DFT results

H transfer from adsorbed Mo(N(CH$_{3}$)$_{2}$)4 to the surface to form Mo(CH$_{3}$NCH$_{2}$)(N(CH$_{3}$)$_{2}$)3* + H* on Mo(110) already covered with 11.4 O atoms/nm², 1.75 nm² cell | harmonic transition-state theory on r²SCAN+rVV10//rev-vdW-DF2 (remark: the same calculation in rev-vdW-DF2 missed its lab check on clean surfaces' barriers; includes a transfer of charge that depends on the cell, and is probably overstated; an adsorbed state may be short-lived; it may split as it lands; the layer has a lower arrangement that the search missed; may be too fast, as any rise to the separated fragments isn't counted) | log10 of the forward rate constant in s⁻¹ (200 °C): 5.8 | log10 of the forward rate constant in s⁻¹ (300 °C): 6.7 | log10 of the forward rate constant in s⁻¹ (400 °C): 7.4
the reaction Ru(chd)(CO)3* + O* → Ru(cyclo[CH2CHCHCHCHCH])(CO)3* + OH* on Ru(0001) precovered with 7.5 O per nm², 1.59 nm² cell, chd: 1,3-cyclohexadiene | harmonic transition-state theory on rev-vdW-DF2 (remark: this method missed its lab check on clean surfaces' barriers; may be too fast, as any rise to the separated fragments isn't counted) | log10 of the forward rate constant in s⁻¹ (200 °C, per site at unit coverages): -1.3 | log10 of the forward rate constant in s⁻¹ (300 °C, per site at unit coverages): 1.4 | log10 of the forward rate constant in s⁻¹ (400 °C, per site at unit coverages): 3.3
the reaction CH3C(O)CHC(CH2)O* + O* → CH2C(O)CHC(CH2)O* + OH* on Rh(211) | harmonic transition-state theory on r²SCAN+rVV10//rev-vdW-DF2 (remark: the same calculation in rev-vdW-DF2 missed its lab check on barriers; the barrier may be too low, as DFT didn't follow the whole path; the slab's lower magnetic state isn't used) | log10 of the forward rate constant in s⁻¹ (200 °C, per site at unit coverages): 3.4 | log10 of the forward rate constant in s⁻¹ (300 °C, per site at unit coverages): 5.0 | log10 of the forward rate constant in s⁻¹ (400 °C, per site at unit coverages): 6.1 | log10 of the backward rate constant in s⁻¹ (300 °C, per site at unit coverages): 0.9